Formula	Symmetry	Case	Theory	(ρλ)_c [10⁻¹⁶ Ω m²]
ScCoNiB2	I-4m2, #119	using the YCoNiB2 cell parameters	r2SCAN	9.317